formula & symmetry & method & result \\
\hline
Pb$_{2}$Cs & No. 194 & r²SCAN & formation energy per atom -0.23 eV/atom \\
MgMnGe & P4/nmm & GGA-PBE & G 51 GPa; elastic modulus 127 GPa \\
VMgLiO$_{4}$ & No. 63 & r²SCAN+U & density 3.24 g/cm3; decomposition energy ΔE$_{d}$ (compound minus competing phases) -4 meV atom⁻¹ \\
AuLi$_{3}$C$_{4}$ & No. 12 & G0W0 with the Bethe-Salpeter equation (from r²SCAN) & lowest direct exciton energy (G0W0+BSE) 4.21 eV; theoretical E$_{b}$ of the optical-gap exciton 0.63 eV \\
NaLi2Sb & Fm-3m & r²SCAN+rVV10 & cell volume per atom 19.5 A^3/atom \\
OsRuBaO$_{6}$ & No. 10 & r²SCAN & formation energy per atom -1.68 eV/atom \\
Sc$_{2}$BaF$_{8}$ & No. 225 & HSE & theoretical E$_{g}$^dir 8.73 eV \\
CaTi3Bi4 & Fmmm & HSE & theoretical energy band gap 0.00 eV \\